First-principles data

r2SCAN run on Li4 O8 Sn3 (R-3m, No. 166) finished: ion-clamped dielectric constant (r²SCAN) = 3.27
r2SCAN run on O7 V2 Zn2 (P-1, No. 2) finished: ion-clamped dielectric constant (r²SCAN) = 4.62
r2SCAN run on O6 Sb1 Sc1 Zn2 (R3, No. 146) finished: ion-clamped dielectric constant (r²SCAN) = 4.22
r2SCAN run on Ag2CdSiTe4 (I-42m) finished: ion-clamped dielectric constant (r²SCAN) = 9.38
r2SCAN run on Mg4Sb2O9 (P-3c1) finished: ion-clamped dielectric constant (r²SCAN) = 3.38
r2SCAN run on NaTi2(AsO4)3 (R-3c) finished: ion-clamped dielectric constant (r²SCAN) = 3.66
r2SCAN run on Bi2 S2 Se1 (Pnma, No. 62) finished: ion-clamped dielectric constant (r²SCAN) = 13.89
r2SCAN run on CsPaO3 (Pm-3m) finished: ion-clamped dielectric constant (r²SCAN) = 4.59
r2SCAN run on CsYW2O8 (C2/c) finished: ion-clamped dielectric constant (r²SCAN) = 4.23
r2SCAN run on C3 La2 N6 (C2/c, No. 15) finished: ion-clamped dielectric constant (r²SCAN) = 4.51
r2SCAN run on Ag2 Mg1 Si1 Te4 (I-42m, No. 121) finished: ion-clamped dielectric constant (r²SCAN) = 8.00
r2SCAN run on Be1 Ca2 N2 (P21/c, No. 14) finished: ion-clamped dielectric constant (r²SCAN) = 5.19
r2SCAN run on O2 Sn1 Sr1 (P21/m, No. 11) finished: ion-clamped dielectric constant (r²SCAN) = 4.79
r2SCAN run on LiYW2O8 (P2/c) finished: ion-clamped dielectric constant (r²SCAN) = 4.03
r2SCAN run on Mg3 S1 Se2 (Cc, No. 9) finished: ion-clamped dielectric constant (r²SCAN) = 4.10
r2SCAN run on Ca2 O8 Zr3 (C2/m, No. 12) finished: ion-clamped dielectric constant (r²SCAN) = 3.73